- α-Al2O3 in R-3c, As on O's site, neutral, 1 unpaired electron: PBEsol on-site spring constant k_min of arsenic in the most compliant direction 8.7 eV/Å², on-site force constant of As along the intermediate principal axis 27.4 eV/Å², maximum principal value of the onsite force-constant tensor Φ_ii of the arsenic atom 39.1 eV/Å²
- the reaction Co(iPr-amd)2* → Co(CH3CH(CH3)NC(CH2)NCH(CH3)CH3)(iPr-amd)* + H* on Si-terminated CoSi2(111) precovered with 0.7 iPr-amd per nm², 1.49 nm² cell, iPr-amd: N,N'-diisopropylacetamidinate: rev-vdW-DF2 (remark: this method missed its lab check on clean surfaces' barriers; the barrier may be far too high, as the path may not begin at the reactant's lowest pose) transition-state energy relative to the adsorbed reactant 1.45 eV, apparent activation barrier, referenced to the gas-phase reactant -0.07 eV
- amorphous In-Ga oxide (In:Ga = 1:2), O atom (bonded to 1 In and 2 Ga; 2.76 Å from the defect) at interstitial H (charge -1; as H on metal; nearest metals Ga at 1.7 Å, In at 1.9 Å, Ga at 3.0 Å, Ga at 3.3 Å and In at 3.3 Å): r2SCAN (remark: not checked against measurements; a learned potential made the glass; usually not the lowest form at this charge; without the cell's charged background, about 0.2 eV higher per unit of positive charge; with the core hole its sign may differ) O 1s BE shift (initial state only) vs. mean O BE of the defect-free film 0.10 eV, change in the atom's initial-state O 1s binding energy on introducing the defect -0.12 eV
- Ge-I, zinc in an interstitial position, at the measured lattice, charge +1, spin 1/2, about Td symmetry, nucleus: Ge with 4 Ge at 2.44 to 2.45 Å, 4.71 Å from the atom with the most spin, mean of 12 alike: PBEsol on HSE06 geometries (remark: probably depends on the cell's size) Voronoi spin population of the atom 0.007 electrons
- amorphous In-Ga oxide (In:Ga = 1:1), O atom (bonded to 1 In and 2 Ga at 1.86 to 2.19 Å), defect-free, quenched sample 7: HSE06 on r²SCAN geometries (remark: such values missed their lab check; a learned potential made the glass) ¹⁷O quadrupolar coupling constant C_Q 6.61 MHz
- hydroxylated α-cristobalite SiO2(101) with 4.9 single silanols per nm², reaction O-Cu(dmap)* + N2H4 → O-Cu(NHNH2)* + Hdmap (co-reactant's ligand exchange; following O-H* + Cu(dmap)2 → O-Cu(dmap)* + Hdmap; the grafted Cu is bonded to one O and one OH of the surface; dmap = 1-dimethylamino-2-propoxo), A = 1.63 nm² per surface cell: r²SCAN+rVV10 (remark: this method missed its lab check on barriers; a lower path may exist; the reference surface relaxed to a lower form) E_a from the adsorbed state 1.12 eV, ΔE_TS with reactants at infinite separation as reference 0.18 eV, ΔE‡_rev (adsorbed products) 0.25 eV, overall reaction barrier, maximum energy rise from any state to a subsequent state, including product desorption 1.96 eV
- hydroxylated β-Ga2O3(010), with 5.8 terminal OH and 5.8 bridging OH per nm², reaction O-H* + GaMe2(OiPr) → O-GaMe(OiPr)* + CH4 (first ligand exchange), 1.37 nm² cell: ωB97M-V//r²SCAN+rVV10 (remark: r2SCAN+rVV10 missed its lab check on barriers; a higher saddle may lie on the way; other bonds change too) E_a from the adsorbed state 1.44 eV, ΔE_TS with reactants at infinite separation as reference -0.60 eV, ΔE‡_rev (adsorbed products) 2.02 eV, overall reaction barrier, maximum energy rise from any state to a subsequent state, including product desorption 1.44 eV
- bond-breaking step that turns adsorbed Hf(NH3)I4 into adsorbed Hf(NH3)I3 plus iodine adatom on Hf/N-terminated HfN(100): RPBE//rev-vdW-DF2 transition-state energy relative to the adsorbed reactant 0.47 eV
- periclase (MgO), titanium atom occupying a magnesium lattice site neighboring hydrogen in an interstitial position, charge +1, atom: Ti with 1 H at 1.56 Å and 6 O at 2.08 to 2.10 Å, part of the defect: PBEsol ΔSCF on r²SCAN geometries (remark: such values missed their lab check, which had only other elements) Ti 2p BE shift referenced to the titanium-on-magnesium defect with charge +2 -1.77 eV
- w-AlN, sulfur atom occupying a nitrogen lattice site neighboring a zirconium atom occupying an aluminum lattice site, charge -1, spin 1/2, about C1 symmetry, nucleus: Al with 4 N at 1.82 to 1.91 Å, 3.12 Å from the atom with the most spin: PBEsol on HSE06 geometries (remark: the ground state is unsure; the isotropic part lacks core polarization) isotropic ²⁷Al HFCC 8.23 MHz, axial part b of the aluminum-27 hyperfine interaction (A∥ = A_iso + 2b) 0.98 MHz
- 5-fold site on the GaF3(01-12) surface, ligand transfer F* + Ga(CH3)3 → CH3* + GaF(CH3)2, which hands CH3 to a top Ga atom (originally bonded to 5 F), surface area of 2.01 nm² per cell: ωB97M-V//r²SCAN+rVV10 (remark: not checked against measurements) reaction energy at infinite separation of both reactants and products 0.19 eV, final-state energy before desorption, relative to the separated reactants -2.02 eV, E_des(product) 2.22 eV
- bare Ir(111), ordered monolayer of the sulfonic acid C4H10O3S (R-SO3H → RSO3* + ½ H2, R = butyl), 5.24 molecules per nm², 1 per cell: optB88-vdW on rev-vdW-DF2 geometries (remark: not checked against measurements; noisy by about 0.05 eV) work function of the bare surface 5.77 eV
- amorphous HfO2 slab bearing 6.7 OH per square nanometer of surface, band of the rock of CH3 bonded to Si (the 3rd highest in wavenumber of 3 such; one mode per cell) at the reacting site after the step O-H* + SiMe3(NMe2) → O-SiMe3* + HNMe2, in-plane cell area of 1.2 nm²: r²SCAN+rVV10 (remark: not checked against measurements; one small patch, and a learned potential made the glass; the product may have lower forms) infrared band strength per cell for out-of-plane polarisation 0.0 km/mol
- the gas-phase ligand exchange Al(C2H5)(CH3)2 + Zn(C2H5)2 → Al(C2H5)2(CH3) + Zn(C2H5)(CH3): PBE0-D3(BJ)//ωB97X-D3(BJ) (remark: not checked against measurements) enthalpy of reaction at 298 K -2.5 kJ mol⁻¹
- In at the Σ13 (510) symmetric tilt grain boundary about [001] in fcc Cu, Cu substitutional site, 2.2 Å off the boundary plane, 1 solute/0.98 nm²: r2SCAN (remark: this method missed its lab check) segregation energy ΔE_seg from a bulk Cu substitutional site (negative if bound) -0.38 eV
- Ni(111) with 4.8 Cl/nm² on the terrace, etch step *NiCl + *Cl → NiCl2(g) (the Ni is an adatom, and takes Cl from the terrace), surface area of 0.83 nm² per cell: RPBE//r²SCAN+rVV10 (remark: not checked against measurements; another form of the site takes a further ligand with no barrier; the saddle may be that of another motion) forward activation energy 0.08 eV, barrier for the reverse step, starting from the adsorbed products 0.33 eV
- hydroxylated anatase TiO2(001) at a terminal OH coverage of 4.7 nm⁻², N atom (bonded to 2 C and Hf, and to Ti of the surface) of intact adsorbed HfCp(NMe2)3, at a coverage of 0.78/nm²: r²SCAN on r²SCAN+rVV10 geometries (remark: the real surface's full reconstruction is left out; at best metastable, as a reacted form is lower) ground-state partial charge on N from Bader analysis -1.22 e, final-state partial charge on N from Bader analysis, including the charge of the core hole -1.19 e, core-hole-induced increase in the adsorbate's Bader electron count (overestimates CT) 0.21
- Zn2SnO4 (P4122) containing 7.7×10²⁰ cm⁻³ substitutional Al on Zn sites (3.12% site fraction), charge-neutral periodic doping, site bonded to 6 oxygen atoms, cell fixed to the undoped r2SCAN lattice, no spin-orbit interaction: LAK on r²SCAN geometries (remark: not checked against measurements) Fermi level position with respect to the conduction band edge (E_F − E_c) 0.939 eV
- post-reaction complex for the gas-phase ligand metathesis Hf(CH3O)4 + AlCl3 → Hf(CH3O)3Cl + Al(CH3O)Cl2, calculated as a singlet: ωB97X-D3(BJ) molar entropy at 298 K and 1 bar referenced to the isolated reactants -180.8 J/(mol K), O–Al bond length (additional bond between the reactants) 1.79 angstrom, Mayer bond order (MBO) of the additional O–Al bond linking the reactants 0.73, net charge of the first reactant fragment from Hirshfeld population analysis 0.28 e
- initially bare Pd(100), after adsorbing 3.3 Cl per nm², removal of one surface atom as PdCl2(g), 1.21 nm² cell: r²SCAN+rVV10 (remark: not checked against measurements; an upper bound; its electronic state is in doubt; r2SCAN+rVV10's magnetism here may be an artefact) minimum removal energy over the sites sampled, any ligands coming from the surface 6.37 eV
- the reaction IrCl(CO)* → IrCl* + CO* on Si-terminated IrSi(011) (axes b < a < c) precovered with 2.5 Cl per nm², 1.57 nm² cell: RPBE//rev-vdW-DF2 (remark: this method puts whole depositions too far uphill; an adsorbed state may be short-lived) reaction energy with each species adsorbed separately 0.55 eV
- 2H-MoSe2 in P63/mmc, Gd on Mo's site: r²SCAN+rVV10 with HSE06 band edges (remark: a charge may not be stable; this method missed its lab check; 4f levels left out) ε(3-/2-) − E_v 1.25 eV, E_c − ε(3-/2-) 0.14 eV
- ZrB2 in P6/mmm, Y migration by the vacancy mechanism, on Zr's site, paired with a vacancy of Zr, rich limits set by the pure elements or spontaneous vacancies, ignoring other compounds: RPBE on r²SCAN geometries (remark: the same calculation in r2SCAN missed its lab check; may not be converged with the cell's size; diffusion in real samples may be far faster) diffusion activation energy at the equilibrium vacancy concentration under Zr-rich conditions 10.95 eV, diffusion activation energy at the equilibrium vacancy concentration under B-rich conditions 7.97 eV
- *HCHO → *HCO + *H on C2H5*-precovered Ru(0001), 5.9 C2H5* nm⁻², in-plane cell area 1.02 nm²: harmonic transition-state theory on rev-vdW-DF2 (remark: this method missed its lab check on clean surfaces' barriers) decadic logarithm of the forward rate coefficient in s⁻¹ at 200 °C 12.6, decadic logarithm of the forward rate coefficient in s⁻¹ at 300 °C 12.8, decadic logarithm of the forward rate coefficient in s⁻¹ at 400 °C 12.9
- zinc-blende InP, arsenic atom occupying an indium lattice site, net charge +1, spin state S = 1/2, defect symmetry ~Td: HSE06 total spin population on the As atoms 0.05 electrons, total spin population on the In atoms 0.10 electrons, total spin population on the P atoms 0.85 electrons
- SiCl(a) + H(a) → HCl(a) + Si(a) on Co(0001): rev-vdW-DF2 (remark: this method missed its lab check; the path's real top is probably higher; only an estimate, as no saddle converged) activation energy relative to the separately adsorbed reactants 1.89 eV
- single Mo atom on suspended single-layer 1T-SnS2 with one V_S in the top face, saddle-point geometry for through-sheet diffusion: r²SCAN+rVV10 ΔE_def(sheet) 1.84 eV
- C-doped BAs (F-43m, 5.7×10²⁰ cm⁻³, 1.56% of B sites substituted), without spin-orbit coupling, periodic arrangement of neutral dopant atoms, undoped bulk r2SCAN cell dimensions: HSE06 on r²SCAN geometries (remark: not checked against measurements) theoretical band gap of the pristine host 1.826 eV
- an O vacancy with added F near the interface of amorphous Al2O3 on amorphous SiO2, 5.2 Å into the amorphous Al2O3 from interface 1: HISS (remark: one site in one model; one charge is only metastable; the glass itself may hold the carrier; includes a wider rearrangement of the stack; the same calculation in HSE06 missed its lab check) trap energy E_T − E_V for the +1/0 transition, with respect to the a-Al2O3 valence band 6.60 eV
- one H atom captured in an O vacancy in a-InWZnO_x (In:W:Zn = 3:1:2), site mean: HSE06 (remark: a learned potential made the glass; not checked against measurements) lowest E_b, metal-bound H → OH, single hop, charge +1 1.08 eV, lowest barrier for a single H hop between metal atoms, charge state +1 1.28 eV
- (Be, Si) co-doped layered hexagonal GaN with 4.17% Be and 4.17% Si on the cation sites, layers held flat, zero stress, one Ga44Be2Si2N48 special quasirandom structure (SQS): PBEsol (remark: not checked against measurements) energy relative to the wurtzite phase 459.5 meV per formula unit
- Ni substituting for one Ti atom at a depth of 2.2 Å in Ti(0001): rev-vdW-DF2 (remark: this method missed its lab check on pure metals; magnetic, but relaxed without spin) substitutional defect formation energy E_f (μ_Ni from ferromagnetic bulk Ni, μ_Ti from bulk Ti) -0.27 eV, energy of segregation from the corresponding site 4.5 Å deep to this site (negative if favorable) 0.00 eV